Computed values

rhombohedral In5Cl9 [R-3c], (0001)-plane biaxial strain: +1.2% by LAK -> electron band mass 0.63 mₑ
ZrNbN2 [Imma] by PBEsol (remark: doubtful) -> total energy with respect to the P4/mmm-ordered phase -12.64 meV/atom
monoclinic SnWO5 [Pm], pressurized to 15 GPa by PBE -> longest O–neighbour distance in the first coordination sphere 2.108 angstrom, relative volume change -12.06 %
TiO2 [Fd-3m], -1.5% biaxial strain in the (110) plane by Buckingham (force field) -> energy relative to the unstrained structure 2.404 meV/atom, mean biaxial stress (tension positive) -0.981 GPa
InAlPAs [P3m1], +1% biaxial strain in the (0001) plane by r2SCAN -> calculated band gap E_g 1.66 eV
Hf3TiO8 [Cmmm], on the lattice of Hf3ZrO8 by r2SCAN (remark: without LO-TO splitting) -> highest optical phonon frequency at Γ 684 1/cm
RuCoNi [P3m1], +3% biaxial strain in the (0001) plane, other dimensions held by WC -> density of states N(E) averaged over approximately E_F ± 0.2 eV 1.507 states/eV per atom, mean Fermi velocity ⟨v_F⟩ 2.846 10⁵ m/s, spin polarisation near the Fermi level -18.55 %, max. atomic spin moment m_s 1.499 μ_B
AlB5N6 [Amm2] by PBE+D3(BJ) -> length of lattice vector a 6.434 angstrom, cell length b 2.590 angstrom, cell length c 13.76 angstrom, mass per unit volume 2.391 g/cc, mean NN distance 1.475 angstrom
rhombohedral sodium indate [R-3m], uniaxial strain ∥ [11-20]: -2% by LAK -> electron band mass 0.31 mₑ
hexagonal Cu2NiSe3 [P-6m2] by MACE-MPA-0 (machine-learned potential) (remark: without LO-TO splitting) -> highest optical phonon frequency at Γ 252 1/cm
monoclinic SrHfRu4Si4 [C2/m], (010) biaxial strain, ε_∥ = +1.6%, ε_⊥ = 0 by PBEsol -> calculated band gap E_g 0.00 eV
SnSi5C6 [P31m] by PET-OMat-S (machine-learned potential) -> formation energy per atom -0.06 eV per atom
tetragonal Co2PtPdSi2 [P-4m2], uniaxial strain ∥ [001]: +3% by revPBE -> density of states N(E) averaged over approximately E_F ± 0.2 eV 0.537 states/eV per atom
monoclinic ordered In0.75Al0.25N [Pm] by r²SCAN+SOC -> B_0 154 GPa
β-Y2Si2O7 [C2/m], +3.38% shear strain between [010] and [100] by PBEsol -> electron band mass 0.50 mₑ
trigonal WReSe2Te2 [P3m1] by rVV10 -> formation energy per atom -0.01 eV per atom
cubic VPtSi [F-43m] by LDA -> atomic volume 15.7 A^3/atom
orthorhombic Ge3SSe2 [Immm] by LDA -> atomic volume 20.2 A^3/atom
TaN [P-62m], +3% biaxial strain in the (0001) plane by rev-vdW-DF2 (remark: doubtful: the k-mesh, or the interpolation on it, may be too coarse) -> density of states N(E) averaged over approximately E_F ± 0.2 eV 0.100 states/eV per atom
tetragonal ordered SrSn0.5Ge0.5F4 [P4mm] by r²SCAN+rVV10 -> calculated band gap E_g 4.08 eV
orthorhombic C3Si5 [Amm2] by PBEsol -> frequency of the lowest Γ-point optical mode (negative values denote imaginary frequencies) 90.98 1/cm
hexagonal tungsten monocarbide [P6_3mc] by PBEsol -> density of states N(E) averaged over approximately E_F ± 0.2 eV 0.414 states/eV per atom
tetragonal Fe2Co2Pt3 [I4mm] by PET-OMat-S (machine-learned potential) -> atomic volume 13.3 A^3/atom
tetragonal ordered Sn0.5Ge2.5N4 [I-4] by HSE06@PBE -> calculated E_g (direct) 2.784 eV